formula  space group  system  theory  remark  result
CuAlTe2 (copper aluminum ditelluride)  P-4m2  -  DFT (PBEsol)  -  E_f -0.28 eV per atom
AuPdTi2  Fm-3m  on the lattice of Sc2PdAu  DFT-LDA  -  magnetic moment per atom 0.00 μB/atom
CoGaIrZn  F-43m  -  HSE03  -  theoretical electronic band gap 0.00 eV
AlIn2N4Y  Pmm2  -  HISS  -  bulk modulus 153 GPa
Ba2H2Se  I4/mmm  -  DFT (r2SCAN)  without LO-TO splitting  highest optical phonon frequency at Γ 857 cm^-1
ordered Rb0.5K0.5AuSe0.5S0.5  Amm2  +1% biaxial strain in the (001) plane  DFT (r2SCAN)  without LO-TO splitting  highest optical phonon frequency at Γ 320 cm^-1
Al3P2Sb  I-4m2  +1% biaxial strain in the (001) plane  DFT (r2SCAN)  -  strain perpendicular to the (001) plane -0.997 %
ordered Cd0.75Zn0.25Se0.75Te0.25  Cm  at 1.5 GPa  DFT (r2SCAN)  without LO-TO splitting  highest optical phonon frequency at Γ 203 cm^-1
CdSSeSn  P-6m2  -  PET-MAD-S 1.6 (machine-learned potential)  -  Hill-averaged shear modulus G_H 17.83 GPa; E_Hill 48.62 GPa; single-crystal elastic constant C11 81.90 GPa; single-crystal elastic constant C12 43.25 GPa; single-crystal elastic constant C13 42.78 GPa; single-crystal elastic constant C33 119.9 GPa
ordered NiAl0.5Ga0.5  P4/mmm  on the lattice of Pd2AlGa  DFT (r2SCAN)  -  nearest-neighbor distance averaged over all atoms 2.650 Å; Ni-site bond length averaged over the 8 nearest neighbours 2.650 Å
Ti5W  P-1  -  OFR2  -  E_f 0.02 eV per atom
Ga3V  I4/mmm  -  DFT (r2SCAN)  -  mean density of states in a window of roughly ±0.2 eV centred on E_F 0.192 states/eV per atom; average electron speed at the Fermi level 2.240 10⁵ m/s